formula	space group	method	computed energy gap [eV]
Bi2AlGa	P3m1	HSE06	0.00